DFT results

PbHgMn4 (No. 187), (10-10) in-plane biaxial strain of -2.4% by DFT-LDA → net magnetic moment μ 0.11 Bohr magnetons per atom
antifluorite magnesium stannide (No. 225) by DFT (PBE) → softest optical mode frequency at q = 0 (negative if unstable) 183.7 cm^-1
W3MoSi8 (P2/m), +0.8% uniaxial strain along [001] by DFT (PBEsol) → first-shell W bond distance (max.) 2.631 Å, average lateral strain -0.120 %
GaB3N2P2 (No. 156) by rev-vdW-DF2 → electron band mass 0.35 m₀
magnesium oxide, under uniaxial strain of -1.5% in the [110] direction by rigid-ion Morse (force field) → E(ε) − E(0) 1.769 meV/atom, stress along the uniaxial loading direction (positive for tension) -4.006 GPa
Sc2GaAl3N6 (Cm) by DFT-LDA → calculated band gap 1.44 eV
HZO (No. 115), (001) in-plane biaxial strain of -0.75% by DFT (PBE) → volume 11.3 Å³/atom
Al2CuPtCo2 (No. 115) by EAM (force field) (remark: doubtful: it relaxed to a cell whose proportions differ from the given one's by over 8%) → single-crystal elastic constant C44 60.96 GPa, Poisson's ratio νH in the Hill approximation 0.339, longitudinal sound velocity vl (polycrystalline) 4.532 km/s, polycrystalline shear wave velocity 2.235 km/s, Debye temperature from elastic constants 299.4 K
NbTa2HfSi4 (No. 25) by DFT (PBE) → formation energy -0.32 eV/atom
Pb3C2Ge (P21) by PBE+D3 → average DOS within approximately ±0.4 eV of the Fermi level 0.214 states/eV per atom
gallium antimonide by DFT (PBE) → mass density 5.296 g/cc, average nearest-neighbor distance 2.692 Å, a-axis lattice constant 6.216 Å, average Sb-site bond length (4 nearest neighbors) 2.692 Å; vs experiment: density 5.6137 g/cm³ (single crystal, 298 K), a = 6.09 Å (single crystal, 300 K)
VCaBaO4 (No. 107), (100) in-plane biaxial strain of -3% by DFT (PBE) → near-EF spin polarization 85.23 %, maximum atom-resolved spin moment 0.865 Bohr magnetons